According to r2SCAN on HSE06 geometries, Ru_i in 4H-silicon carbide [P6_3mc] (4H polytype, charge -1, spin 1/2, about C1 symmetry, nucleus: Si with 4 C at 1.76 to 1.90 Å, 3.81 Å from the atom with the most spin) has a net spin on the atom (in its Voronoi cell) of 0.009 electrons.
At the LAK on r2SCAN geometries level, an O atom (bonded to 2 In and 2 Zn; to 2 In and 1 Zn without the defect; 3.43 Å from the defect) at interstitial H (charge -1; as a hydroxyl; nearest metals Zn at 2.5 Å, Zn at 2.8 Å, In at 2.8 Å, In at 2.8 Å and Zn at 2.8 Å) in amorphous oxide with a metal composition of In:Ga:Zn = 5:1:3 (remark: such values missed their lab check; a learned potential made the glass; it may ionize in a larger cell; metals trap two of the electrons, and in HSE06 such forms are almost never as stable as charge +1; includes a lasting rearrangement of the glass) shows a quadrupole coupling C_Q of ¹⁷O of -3.36 MHz.
At the DFT (r2SCAN) level, As_Ga in gallium phosphide (charge +2, atom: P with 1 As at 2.35 Å and 3 Ga at 2.42 Å, 2.4 Å from the defect) (remark: metastable, as the same atoms form a lower defect) shows a Bader charge of P (ground state) of -0.56 e and a change in the Bader charge of P (from the perfect crystal) of 0.24 e.
According to r2SCAN+rVV10, Ta_3 on OH-covered monoclinic HfO2(-111) (terminal OH: 2.3 nm⁻², bridging OH: 2.3 nm⁻²) (lowest-energy motif found, surface reactions not excluded) (remark: it reacts with the surface, and a lower structure may well be missing) has a shortest Ta-Ta distance within the cluster of 2.50 Å, a shortest distance to a surface O atom of 1.86 Å, a net Bader charge on the cluster of 2.61 e, a net Hirshfeld spin moment on the cluster of 0.8 μB and an adhesion energy against the free cluster frozen in this shape (positive if bound) of 9.71 eV.
At the LAK ΔSCF on r2SCAN geometries level, a Zn atom (with a share of the trapped electrons; neighbours O at 1.98, 2.06 and 2.09 Å; nearest metal Zn at 2.60 Å; 1.67 Å from the defect) at an O vacancy (charge 0; the missing O was bonded to 1 In and 3 Zn; nearest metals Zn at 1.7 Å, Zn at 1.7 Å, Zn at 1.7 Å, In at 2.5 Å and In at 3.4 Å) in non-crystalline In-Zn oxide of metal composition In:Zn = 1:5 (remark: not checked against measurements; a learned potential made the glass) shows a core-level Zn 2p binding-energy shift (relative to its element's mean in the defect-free film) of 0.05 eV.
According to r2SCAN+rVV10, a surface O atom (bonded to Zn, and to Si of the adsorbate; accepting an H bond from O; level with the adsorbate-free surface's top heavy atom) beside the adsorbed product of the step O-H* + SiCl4 → O-SiCl3* + HCl on hydroxylated wurtzite ZnO(10-10) with 3.0 terminal OH, 3.0 bridging OH and 3.0 H2O per nm² (coverage = 0.75/nm2) (remark: the product may have lower forms) has a bond length O-Zn of 1.94 Å, a bond length O-Si (to the adsorbate) of 1.58 Å and a hydrogen-bond length from H to its acceptor (accepted from O) of 1.89 Å.
According to HSE06 ΔSCF, a Si atom (bonded to 3 O at 1.66 to 1.70 Å and 1 Zr at 2.88 Å; 1.4 Å from the defect's centre; 0.9 Å into the amorphous SiO2 from the interface) at an O vacancy (charge 0; 0.3 Å into the amorphous ZrO2 from the interface) in a stack of amorphous SiO2 with an amorphous ZrO2 overlayer (remark: atoms' shifts narrowly missed their lab check; one small model of the interface; the frozen core made Si's shifts 12% too large in test molecules) has a core-level Si 2p binding-energy shift (relative to the same atom without the defect) of -1.40 eV.
According to rev-vdW-DF2, SiH3SiH2 adsorbed on the Si-terminated (111) face of NiSi2 after preadsorption of 7.8 CO species per nm² (supercell area of 1.15 nm²) (remark: an adsorbed state may be short-lived; the layer has a lower arrangement that the search missed; the layer is metastable) has a shortest bond from adsorbate Si to surface Si of 2.35 Å, a longest Si-H bond length within the adsorbate of 1.50 Å and a Si-Si bond length within the adsorbate of 2.36 Å.
At the r2SCAN+rVV10 level, the reaction Al* + TMEDA(g) → Al(TMEDA)* (TMEDA = tetramethylethylenediamine) at a top Al atom (originally bonded to 5 F) on AlF3 (amorphous) (1.39 nm² supercell) (remark: not checked against measurements; a state may be metastable; one site of one small amorphous model) shows a reaction energy of the ligand's uptake of -2.11 eV.
At the r2SCAN with a full core hole level, the mean spectrum of 8 random O atoms in non-crystalline In-Zn oxide of metal composition In:Zn = 5:1 (defect-free quenched configuration #6, spectral broadening 1 eV, measured ZnO peak used as the energy calibration standard) (remark: such values missed their lab check; a learned potential made the glass) shows an onset of the O K-edge absorption (where the cross-section reaches 0.25 Mb) of 531.51 eV, a centroid of the O K-edge absorption (over 528 to 548 eV) of 538.21 eV, a peak energy of the O K-edge absorption (1st of 2 peaks) of 533.3 eV and a peak energy of the O K-edge absorption (2nd of 2 peaks) of 538.2 eV.
According to LAK on r2SCAN geometries, an O atom (bonded to 2 In, 1 Ga and 1 Zn at 1.87 to 2.34 Å) in amorphous oxide with a metal composition of In:Ga:Zn = 1:4:1 (quenched structure 6, no defects) (remark: such values missed their lab check; a learned potential made the glass; the sign means little, as η is near 1) has a quadrupole coupling C_Q of ¹⁷O of 2.43 MHz.
At the rev-vdW-DF2 level, the reaction Ni(CH2CHCH2)(Cp)* → Ni(cyclo[CCHCHCHCH])(CH2CHCH2)* + H* on Al/Ni-terminated NiAl(110) precovered with 10.7 H per nm² (supercell area of 0.94 nm²) shows a C-H distance in the transition state (breaking bond) of 1.55 Å, a magnitude of the transition state's imaginary frequency (rigid slab) of 649 cm-1, a net Bader charge on the adsorbate in the transition state of -0.53 e and a zero-point correction to the forward barrier of -0.18 eV.